First-principles data

crystal & space group & system & functional & result \\
\hline
θ-TaN & P-6m2 & -3.6% biaxial strain in the (10-10) plane, other dimensions held & HSE06 & strain energy 91.37 meV atom⁻¹; mean in-plane stress (negative in compression) -41.49 GPa \\
As4Te3 & R-3m, no. 166 & biaxial ε_∥ = -0.8%, (0001) plane & PBEsol & strain energy 1.092 meV atom⁻¹; mean in-plane stress (negative in compression) -0.859 GPa \\
AuCu & Pm-3m, no. 221 & biaxial ε_∥ = -1.2%, (001) plane & EAM (force field) & strain energy -0.010 meV atom⁻¹; mean in-plane stress (negative in compression) 0.099 GPa \\
C10H10Br2N2Pd & C2/m, no. 12 & -3% (100) biaxial strain, out-of-plane dimension fixed & r2SCAN+rVV10 & strain energy 2.976 meV atom⁻¹; mean in-plane stress (negative in compression) -1.518 GPa \\
alpha-SrSiO3 & C2/c, no. 15 & -1.2% [010] uniaxial strain & PBEsol & strain energy 0.619 meV atom⁻¹; axial stress under uniaxial loading (tensile positive) -0.966 GPa \\
BaSrHfS4 & Cmmm, no. 65 & biaxial ε_∥ = +1%, (001) plane & r²SCAN & strain energy 1.802 meV atom⁻¹; mean in-plane stress (negative in compression) 1.064 GPa \\
WIrNi4 & F-43m, no. 216 & biaxial ε_∥ = -1%, (001) plane & MACE-MPA-0 (machine-learned potential) & strain energy 4.076 meV atom⁻¹; mean in-plane stress (negative in compression) -5.514 GPa \\
K2SiAsP & Ima2, no. 46 & -1.6% [001] uniaxial strain & PBEsol & strain energy 0.753 meV atom⁻¹; axial stress under uniaxial loading (tensile positive) -0.531 GPa \\
NaCa3Ta4N8 & R-3m, no. 166 & +1.5% [11-20] uniaxial strain, lateral dimensions fixed & PET-OMat-S (machine-learned potential) & strain energy 3.174 meV atom⁻¹; axial stress under uniaxial loading (tensile positive) 5.517 GPa \\
HfTeHI & R3m, no. 160 & +4.5% [1-100]/[0001] shear strain & PET-OMAD-S+D3(BJ) (machine-learned potential) & strain energy 3.444 meV atom⁻¹; shear stress component 1.187 GPa \\
MoRu6Co3 & P3m1 & +1% biaxial strain in the (10-10) plane & SevenNet-l3i5 (machine-learned potential) & strain energy 2.663 meV atom⁻¹; mean in-plane stress (negative in compression) 3.167 GPa \\
H-type La2Si2O7 & P-1, no. 2 & +0.75% [010] uniaxial strain & PBEsol & strain energy 0.324 meV atom⁻¹; axial stress under uniaxial loading (tensile positive) 1.058 GPa \\